* Tl2MnCl5Br (I4mm), lattice fixed to that of Cs2MnCl5Br: HSE (remark: without LO-TO splitting) highest-frequency Γ mode without LO–TO splitting 341 cm-1
* AlB4P3As2 (R3m), pressure: 6 GPa: vdW-DF2 cell volume per atom 14.3 Å³/atom